Calculated properties

At the DD-PBE0 on HSE06 geometries level, the tin–copper complex (Sn_{Si}–Cu_{i}) in α-quartz silicon(IV) oxide (charge 0, spin 1/2, about C1 symmetry, nucleus: Cu with 3 O at 1.97 to 2.05 Å, part of the defect, 3.0 Å from the atom with the most spin) (remark: this charge is never the stable one) shows a net spin on the atom (in its Voronoi cell) of 0.006 electrons. At the rev-vdW-DF2 level, SnS2 under ZrSSe (S-Zr-Se from the bottom), AbC BaC-stacked bilayer (stacking notation starts at the bottom, capitals mark anions, common in-plane lattice imposed on the layers) (remark: not checked against measurements) shows a valence band maximum relative to the vacuum above of -5.979 eV and a conduction band minimum relative to the vacuum above of -5.515 eV. At the r²SCAN+rVV10//rev-vdW-DF2 level, Al(CH3)ClF* → Al(CH3)F* + Cl* on the Al-terminated D0₂₃ ZrAl3(110) surface (remark: the same calculation in rev-vdW-DF2 missed its lab check) shows an activation barrier from the adsorbed reactant of 0.18 eV and an energy of the transition state relative to the gas-phase reactant of -2.00 eV. According to r2SCAN, an O atom (bonded to 1 Ga and 3 Zn; 2.68 Å from the defect) at an O vacancy holding one H (charge +1; as H on metal; the missing O was bonded to 3 Ga; nearest metals Ga at 1.8 Å, Ga at 1.9 Å, Ga at 2.5 Å, Zn at 3.4 Å and Zn at 3.6 Å) in amorphous Ga-Zn-O with Ga:Zn = 1:2 (remark: not checked against measurements; a learned potential made the glass; includes a lasting rearrangement of the glass; without the cell's charged background, about 0.2 eV higher per unit of positive charge; with the core hole its sign may differ) has an initial-state O 1s binding-energy shift (relative to its element's mean in the defect-free film) of 0.52 eV and an initial-state O 1s binding-energy shift (relative to the same atom without the defect) of -0.12 eV. At the HSE06 on r²SCAN geometries level, the metal with the most spin at an O vacancy holding one H (charge 0; with one electron trapped on metals) in amorphous Ga2O3 (a-Ga2O3) (remark: not checked against measurements; a learned potential made the glass; this method's Ga and In couplings were 30 to 70% too small in two measured radicals; the isotropic part lacks core polarization; such forms are almost never the stable ones; some sites may ionize in a larger cell) shows an isotropic ⁶⁹Ga hyperfine coupling (mean over 33 sites where that is Ga) of 2984 MHz, an isotropic ⁶⁹Ga hyperfine coupling (lowest of 33 sites where that is Ga) of 1015 MHz, an isotropic ⁶⁹Ga hyperfine coupling (highest of 33 sites where that is Ga) of 5016 MHz, a scatter (1σ) of the isotropic ⁶⁹Ga hyperfine coupling (over 33 sites where that is Ga) of 1200 MHz and an isotropic ⁶⁹Ga hyperfine coupling (mean over the 18 sites where it's bonded to 3 O) of 3105 MHz. At the RPBE level, Ru diffusion along the coincidence-site-lattice interface between Rh(111) and O-terminated α-quartz SiO2(0001) (13:4 coincidence cell, rotation angle 13.9°, SiO2 strained by -1.5% and -1.5%) (remark: the same calculation in r2SCAN missed its lab check; an idealized interface) shows a migration barrier of the pair of substitutional Ru and a vacancy on Rh sites (along [-101]) of 2.68 eV, a migration barrier of the pair of substitutional Ru and a vacancy on Rh sites (along [1-21]) of 2.68 eV, a migration barrier of the Ru interstitial or interstitialcy (along [-101]) of 1.60 eV and a migration barrier of the Ru interstitial or interstitialcy (along [1-21]) of 1.60 eV. According to RPBE, a single aluminum adatom on silver (111) subjected to 1.5% in-plane biaxial compression (remark: the same calculation in r2SCAN+rVV10 missed its lab check on metal adatoms) has an adsorption energy from the free atom (negative if bound) of -2.002 eV. According to PBEsol, the band of the symmetric Mo-N stretch of NH2 bonded to two Mo (one mode per cell) at the reacting site after the step NH3 → NH2* + H* (NH3 dissociates at a bond to H) on O/Mo(110) (2×1), 0.5 ML in threefold hollow sites (simulation cell of 1.1 nm²) (remark: not checked against measurements; the product may have lower forms) has an infrared intensity (per cell, field normal to the surface) of 0.6 km/mol. According to HSE06 on r²SCAN geometries, an O atom (bonded to 2 In and 1 Ga at 1.84 to 2.11 Å) in amorphous multicomponent oxide with In, Ga and Zn cations in a mole ratio of 3:2:1 (sample 6, generated by quenching, no defect introduced) (remark: such values missed their lab check; a learned potential made the glass) has a quadrupole coupling C_Q of ¹⁷O of 6.26 MHz. At the LAK on r²SCAN geometries level, an In atom (with a share of the trapped electrons; neighbours O at 2.10, 2.12, 2.15 and 2.24 Å; nearest metal Ga at 2.62 Å; 5.06 Å from the defect) at interstitial H (charge -1; as a hydroxyl; nearest metals In at 2.5 Å, Ga at 2.6 Å, Ga at 2.6 Å, In at 3.0 Å and Ga at 3.2 Å) in amorphous In-Ga oxide (In:Ga = 1:5) (remark: such values missed their lab check, which had only other elements; a learned potential made the glass; metals trap two of the electrons, and in HSE06 such forms are almost never as stable as charge +1) shows a quadrupole coupling C_Q of ¹¹⁵In of -290 MHz and a field-gradient asymmetry η of 0.81. At the harmonic transition-state theory on RPBE//rev-vdW-DF2 level, the reaction SiICH3* → SiCH3* + I* on Si-terminated ZrSi2(021) (axes c < a < b) shows a log10 of the forward rate constant in s⁻¹ (200 °C) of 10.2, a log10 of the forward rate constant in s⁻¹ (300 °C) of 10.6, a log10 of the forward rate constant in s⁻¹ (400 °C) of 10.9 and a log10 of the backward rate constant in s⁻¹ (300 °C, per site at unit coverages) of 3.0. At the r²SCAN ΔSCF on r²SCAN+rVV10 geometries level, a C atom (bonded to H and 2 C, and to Si of the surface; one of 2 alike) of intact adsorbed benzotriazole on pristine p(2×2)-reconstructed Si(100) with buckled dimers (areal coverage of 0.85 per square nanometer) (remark: not checked against measurements) shows a core-level C 1s binding-energy shift (relative to C bonded to H and 2 C in gaseous benzotriazole, a mean over 2 such atoms) of -0.63 eV, an initial-state part of the C 1s shift (relative to C bonded to H and 2 C in gaseous benzotriazole, a mean over 2 such atoms) of 1.46 eV and a final-state (screening) part of the C 1s shift (relative to C bonded to H and 2 C in gaseous benzotriazole, a mean over 2 such atoms) of -2.09 eV. According to rev-vdW-DF2, the CH2CF2 adsorbate on Rh(100) has a shortest bond from adsorbate C to surface Rh of 2.06 Å, a C-H bond length within the adsorbate of 1.10 Å, a C-C bond length within the adsorbate of 1.48 Å and a C-F bond length within the adsorbate of 1.38 Å. At the ωB97M-V//ωB97X-D3(BJ) level, the gas-phase ligand exchange Ir(acac)(cod) + Al(CH3)3 → Ir(CH3)(cod) + Al(acac)(CH3)2 (acac: acetylacetonate, cod: 1,5-cyclooctadiene) (remark: not checked against measurements; a lower saddle may exist) shows a transition-state enthalpy at 298 K (relative to the separated reactants, singlet path, step 1 of 2) of -58.2 kJ/mol. At the r²SCAN+rVV10 level, a surface Cu atom (bonded to H and 8 Cu, and to Ge of the adsorbate; 0.1 Å above the adsorbate-free surface's top heavy atom; one of 3 alike) beside reacted GeH4 (split into GeH3 (on Cu) and H (on Cu)) on uncovered (100) face of copper (areal coverage of 0.99 per square nanometer) (remark: other products may be lower) shows a bond length Cu-H of 1.65 Å, a shortest bond length Cu-Cu of 2.45 Å, a longest bond length Cu-Cu of 2.73 Å and a bond length Cu-Ge (to the adsorbate) of 2.48 Å. At the RPBE level, V/θ-TaN(0001) (single adatom, clean Ta-terminated surface) (remark: the same calculation in r2SCAN+rVV10 missed its lab check on barriers) shows a hopping diffusion barrier in the easiest direction of 0.124 eV. At the LAK on r²SCAN geometries level, a metal with a share of the trapped electrons at an O vacancy holding one H (charge -1; with two electrons trapped on metals) in amorphous multicomponent oxide with In, Ga and Zn cations in a mole ratio of 3:1:1 (remark: such values missed their lab check; a learned potential made the glass; most sites may ionize in a larger cell; some sites include a lasting rearrangement of the glass; most sites are probably less stable than at charge +1) shows a size of the quadrupole coupling C_Q of ⁶⁷Zn (mean over 5 sites where that is Zn) of 24.2 MHz, a size of the quadrupole coupling C_Q of ⁶⁷Zn (lowest of 5 sites where that is Zn) of 12.1 MHz, a size of the quadrupole coupling C_Q of ⁶⁷Zn (highest of 5 sites where that is Zn) of 38.0 MHz and a scatter (1σ) of the size of the quadrupole coupling C_Q of ⁶⁷Zn (over 5 sites where that is Zn) of 12.1 MHz. According to PBEsol, a single Fe adatom at an A step (with a square microfacet) of Zn(0001) (remark: the same calculation in r2SCAN+rVV10 missed its lab check on metal adatoms; the adatom is metastable, as it's lower once it enters or rearranges the surface) has an adsorption energy at the step's foot, from the free atom (negative if bound) of -3.772 eV. According to HSE06-D3(BJ) on r²SCAN+rVV10 geometries, a parallel bilayer of GaSe-type GaTe in AbbA BccB stacking (stacking listed bottom to top, anions in uppercase) (remark: not checked against measurements) has an electrostatic potential step (vacuum above minus below) of -37.4 mV. According to r²SCAN+rVV10, polar orthorhombic (Pca21) Hf0.5Zr0.5O2 with Ti on 12.5% of the cation sites ((001) film at -2% biaxial strain, one quasi-random Hf14Zr14Ti4O64 cell, single domain, axis 1 the long one and 3 along the polarization as counted from fluorite) (remark: not checked against measurements) has an elastic constant C11 of 444 GPa, an elastic constant C22 of 402 GPa, an elastic constant C33 of 411 GPa, an elastic constant C23 of 148 GPa, an elastic constant C13 of 129 GPa and an elastic constant C12 of 189 GPa. At the rev-vdW-DF2 on r²SCAN+rVV10 geometries level, the reaction Si-O + NH3 → Si-NH2 + H-O of one molecule with one Si-O bond in amorphous Hf2Si2O5N2 (at one 1.61 Å bond picked for a low product, with the attacked Si bonded to 3 O and 1 N, and the leaving O to 1 Si and 1 Hf at an angle of 97° to the bond) (remark: the same calculation in r2SCAN+rVV10 missed its lab check on reaction energies; a learned potential made the glass; other bonds change too; the search is unsure in glasses with a metal) shows a reaction energy (from the free gas and the empty glass, negative if favourable) of -0.19 eV. At the transition-state theory with Eckart tunneling on PBE0-D3(BJ)//ωB97X-D3(BJ) level, the gas-phase ligand exchange RuCl4 + SiH2Cl2 → RuHCl3 + SiHCl3 (remark: not checked against measurements; a ground state's spin is unsure) shows a log10 of the rate constant in cm³ molecule⁻¹ s⁻¹ (100 °C, high-pressure limit) of -22.6, a log10 of the rate constant in cm³ molecule⁻¹ s⁻¹ (200 °C, high-pressure limit) of -21.0, a log10 of the rate constant in cm³ molecule⁻¹ s⁻¹ (300 °C, high-pressure limit) of -20.0 and a log10 of the rate constant in cm³ molecule⁻¹ s⁻¹ (400 °C, high-pressure limit) of -19.2. According to HSE06//r²SCAN+rVV10, 4H-SiC(000-1) with one H per top C atom, after an uptake of 24.4 O nm⁻² (cell area 0.98 nm²) (remark: a rebuilt layer, which a real surface needn't reach; on the hexagonally stacked one of this polytype's two terraces; r2SCAN+rVV10 missed its lab check on level shifts) has a highest occupied level of the slab's upper half (relative to vacuum) of -5.95 eV and a lowest unoccupied level of the slab's upper half (relative to vacuum) of -3.02 eV. At the r2SCAN level, an O atom (bonded to 2 Ga and 1 Zn; 2.64 Å from the defect) at an O vacancy holding one H (charge -1; as H on metal; the missing O was bonded to 1 In and 2 Ga; nearest metals Ga at 1.9 Å, Ga at 1.9 Å, Zn at 3.0 Å, Ga at 3.1 Å and Ga at 3.2 Å) in amorphous multicomponent oxide with In, Ga and Zn cations in a mole ratio of 1:2:1 (remark: not checked against measurements; a learned potential made the glass; it may ionize in a larger cell; metals trap two of the electrons, and in HSE06 such forms are almost never as stable as charge +1; includes a lasting rearrangement of the glass; without the cell's charged background, about 0.2 eV higher per unit of positive charge; with the core hole its sign may differ) shows an initial-state O 1s binding-energy shift (relative to its element's mean in the defect-free film) of 0.22 eV and an initial-state O 1s binding-energy shift (relative to the same atom without the defect) of -0.03 eV. At the binary-encounter-Bethe (BEB) theory on Hartree-Fock orbitals with an ωB97M-V threshold level, gaseous PCl2(NiPr2) (name: dichloro(diisopropylamino)phosphine) (remark: not checked against measurements) shows a total electron-impact ionization cross section at 70 eV of 26.4 Å², a total electron-impact ionization cross section at 100 eV of 25.7 Å², a total electron-impact ionization cross section at 200 eV of 20.3 Å², a total electron-impact ionization cross section at 500 eV of 11.8 Å² and a total electron-impact ionization cross section at 1000 eV of 7.13 Å². At the r2SCAN level, the antimony–silicon complex (Sb_{Ge}–Si_{Ge}) in Ge (germanium) (at the measured lattice, charge +1, atom: Si with 3 Ge at 2.40 Å and 1 Sb at 2.58 Å, part of the defect) shows a Bader charge of Si (ground state) of 0.33 e. According to TASK, N_O near the Al2O3/Al0.25Ga0.75N(0001) interface (z = 1.0 Å into the a-Al2O3 from interface 1, Al0.25Ga0.75N Ga face (0001) against amorphous Al2O3, coordinated by 2 Al and 1 Ga) (remark: one site in one model; the glass itself may hold the carrier; a nearby site is lower; a lower state of another sort isn't counted; includes a wider rearrangement of the stack; not converged with the cell's size; the same calculation in HSE06 missed its lab check) has a transition level above valence band of Al0.25Ga0.75N (+3/+2) of 0.34 eV. At the HSE06 on r²SCAN geometries level, an In atom (bonded to 6 O; 3.90 Å from the defect) at an O vacancy (charge 0; the missing O was bonded to 4 In; nearest metals In at 1.7 Å, In at 2.2 Å, In at 2.4 Å, In at 2.8 Å and In at 3.3 Å) in amorphous In-Ga-O with In:Ga = 3:1 (remark: such values missed their lab check, which had only other elements; a learned potential made the glass; it may ionize in a larger cell) shows a quadrupole coupling C_Q of ¹¹⁵In of -196 MHz. According to r²SCAN+rVV10//rev-vdW-DF2, the SiFCH3 adsorbate on the Co/Si-terminated CoSi2(110) facet (remark: the same calculation in rev-vdW-DF2 missed its lab check) has a formation energy (against CH4(g), SiH4(g), HF(g) and H2(g)) of -1.87 eV. According to PBEsol ΔSCF on HSE06 geometries, an O atom (bonded to 1 H at 0.96 Å, 1 Si at 1.67 Å and 1 Hf at 2.30 Å; bonded to the added H; 0.9 Å into the amorphous SiO2 from the interface) at interstitial H (charge +1; 1.4 Å into the amorphous SiO2 from the interface) in a stack of HfO2 (orthorhombic, (100) orientation) on SiO2 (amorphous) (remark: atoms' shifts narrowly missed their lab check; one small model of the interface; includes this model's interface dipole) has a core-level O 1s binding-energy shift (relative to the mean line inside the orthorhombic HfO2 without the defect) of 2.85 eV, an initial-state part of the O 1s shift (relative to the mean line inside the orthorhombic HfO2 without the defect) of 1.44 eV and a final-state (screening) part of the O 1s shift (relative to the mean line inside the orthorhombic HfO2 without the defect) of 1.41 eV. At the r²SCAN on r²SCAN+rVV10 geometries level, intact adsorbed OH on bare Co(0001) (coverage 1.19 per nm²) shows a work function with the adsorbate of 4.46 eV. At the r²SCAN-D4//ωB97X-D3(BJ) level, the gas-phase dissociation NbF5(OMe2) → NbF5 + Me2O (remark: not checked against measurements) shows a bond dissociation energy at 0 K of 0.96 eV.